At the r²SCAN level, rhombohedral MnPt4Al3 in R-3m shows an average net Bader charge per Mn atom of 1.00 e, an average net Bader charge per Pt atom of -1.86 e and an average net Bader charge per Al atom of 2.15 e. According to r²SCAN, EuB2O4 in Pbcn has an average net Bader charge per Eu atom of 1.66 e, an average net Bader charge per B atom of 2.42 e and an average net Bader charge per O atom of -1.62 e. At the r²SCAN level, triclinic KSn(SO4)F in P-1 shows an average net Bader charge per K atom of 0.90 e, an average net Bader charge per Sn atom of 1.57 e, an average net Bader charge per S atom of 4.06 e, an average net Bader charge per O atom of -1.43 e and an average net Bader charge per F atom of -0.80 e. According to r²SCAN, tetragonal Ca4SiAs in P4/mmm has an average net Bader charge per Ca atom of 1.32 e, an average net Bader charge per Si atom of -2.90 e and an average net Bader charge per As atom of -2.38 e. According to r²SCAN, orthorhombic HfNb11 in Cmmm has an average net Bader charge per Hf atom of 0.73 e and an average net Bader charge per Nb atom of -0.07 e. According to r²SCAN, Sr2CaMg9 in R-3m has an average net Bader charge per Sr atom of 1.18 e, an average net Bader charge per Ca atom of 1.34 e and an average net Bader charge per Mg atom of -0.41 e. At the r²SCAN level, triclinic K4PoO4 in P-1 shows an average net Bader charge per K atom of 0.82 e, an average net Bader charge per Po atom of 2.00 e and an average net Bader charge per O atom of -1.32 e. According to r²SCAN, HfTiNi in Cmcm has an average net Bader charge per Hf atom of 0.74 e, an average net Bader charge per Ti atom of 0.83 e and an average net Bader charge per Ni atom of -1.39 e. According to r2SCAN+U, orthorhombic PbMnO(BO3) in Pnma has an average net Bader charge per Pb atom of 1.42 e, an average net Bader charge per Mn atom of 1.87 e, an average net Bader charge per B atom of 2.40 e and an average net Bader charge per O atom of -1.42 e. According to r²SCAN, tetragonal Y4Rh in I4_1/amd has an average net Bader charge per Y atom of 0.80 e and an average net Bader charge per Rh atom of -3.06 e. According to r²SCAN, MnFeZn2 in Cmmm has an average net Bader charge per Mn atom of 0.34 e, an average net Bader charge per Fe atom of 0.05 e and an average net Bader charge per Zn atom of -0.20 e. At the r²SCAN level, Ti3RhAl2N in Fd-3m shows an average net Bader charge per Ti atom of 1.31 e, an average net Bader charge per Rh atom of -3.82 e, an average net Bader charge per Al atom of 0.89 e and an average net Bader charge per N atom of -1.91 e. At the r²SCAN level, orthorhombic Mg4Co in Ibam shows an average net Bader charge per Mg atom of 0.84 e and an average net Bader charge per Co atom of -3.37 e. According to r²SCAN, orthorhombic RbGeON in Pca2_1 has an average net Bader charge per Rb atom of 0.84 e, an average net Bader charge per Ge atom of 2.20 e, an average net Bader charge per O atom of -1.37 e and an average net Bader charge per N atom of -1.67 e. At the r²SCAN level, triclinic KBi(IO3)3(OH) in P-1 shows an average net Bader charge per K atom of 0.88 e, an average net Bader charge per Bi atom of 2.11 e, an average net Bader charge per H atom of 0.56 e, an average net Bader charge per I atom of 2.68 e and an average net Bader charge per O atom of -1.16 e. At the r2SCAN+rVV10 level, triclinic PbThCl14 in P1 shows an average net Bader charge per Pb atom of 1.70 e, an average net Bader charge per Th atom of 2.60 e and an average net Bader charge per Cl atom of -0.31 e. According to r2SCAN+U+rVV10, CsHg2MnBr8 in P-1 has an average net Bader charge per Cs atom of 0.86 e, an average net Bader charge per Hg atom of 0.72 e, an average net Bader charge per Mn atom of 1.42 e and an average net Bader charge per Br atom of -0.47 e. According to r²SCAN, Y2MgNi2 in Immm has an average net Bader charge per Y atom of 1.43 e, an average net Bader charge per Mg atom of 1.23 e and an average net Bader charge per Ni atom of -2.04 e. According to r²SCAN, Y2O2(CO3) in C2/c has an average net Bader charge per Y atom of 2.26 e, an average net Bader charge per C atom of 2.41 e and an average net Bader charge per O atom of -1.39 e. According to r²SCAN, cubic MgRhCu2 in F-43m has an average net Bader charge per Mg atom of 1.58 e, an average net Bader charge per Rh atom of -1.11 e and an average net Bader charge per Cu atom of -0.24 e. According to r²SCAN, orthorhombic Y2Sc3Pd4Si6 in Immm has an average net Bader charge per Y atom of 1.67 e, an average net Bader charge per Sc atom of 1.59 e, an average net Bader charge per Pd atom of -1.01 e and an average net Bader charge per Si atom of -0.68 e. According to r²SCAN, hexagonal Y3Pt2Sn3 in P-62m has an average net Bader charge per Y atom of 1.72 e, an average net Bader charge per Pt atom of -1.78 e and an average net Bader charge per Sn atom of -0.53 e. At the r²SCAN level, monoclinic Pt2InBi2 in P2_1/m shows an average net Bader charge per Pt atom of -0.91 e, an average net Bader charge per In atom of 0.82 e and an average net Bader charge per Bi atom of 0.50 e. According to r²SCAN, FeCo2RhN in P4/mmm has an average net Bader charge per Fe atom of 0.88 e, an average net Bader charge per Co atom of 0.56 e, an average net Bader charge per Rh atom of -0.56 e and an average net Bader charge per N atom of -1.43 e. At the r²SCAN level, LiHgNpO5 in C2/c shows an average net Bader charge per Li atom of 0.91 e, an average net Bader charge per Hg atom of 1.05 e, an average net Bader charge per Np atom of 2.97 e and an average net Bader charge per O atom of -0.99 e. At the r²SCAN level, tetragonal Cu2GaBS4 in I-4 shows an average net Bader charge per Cu atom of 0.53 e, an average net Bader charge per Ga atom of 1.30 e, an average net Bader charge per B atom of 1.59 e and an average net Bader charge per S atom of -0.99 e. At the r2SCAN+U level, trigonal RbAg2FeV2O8 in P-3 shows an average net Bader charge per Rb atom of 0.87 e, an average net Bader charge per Ag atom of 0.69 e, an average net Bader charge per Fe atom of 2.02 e, an average net Bader charge per V atom of 2.25 e and an average net Bader charge per O atom of -1.10 e. At the r2SCAN+rVV10 level, Ba2AuAt in R-3m shows an average net Bader charge per Ba atom of 1.24 e, an average net Bader charge per Au atom of -1.62 e and an average net Bader charge per At atom of -0.85 e. According to r2SCAN+rVV10, triclinic C19H20O4 in P1 has an average net Bader charge per C atom of 0.20 e, an average net Bader charge per H atom of 0.05 e and an average net Bader charge per O atom of -1.20 e. At the r²SCAN level, monoclinic Zn3InGa2 in C2/m shows an average net Bader charge per Zn atom of 0.03 e, an average net Bader charge per In atom of 0.30 e and an average net Bader charge per Ga atom of -0.19 e. At the r²SCAN level, cubic Ti6Sn2C in Fm-3m shows an average net Bader charge per Ti atom of 0.95 e, an average net Bader charge per Sn atom of -1.72 e and an average net Bader charge per C atom of -2.23 e. According to r2SCAN+rVV10, Sr2NiPt in R3m has an average net Bader charge per Sr atom of 0.94 e, an average net Bader charge per Ni atom of -0.41 e and an average net Bader charge per Pt atom of -1.47 e.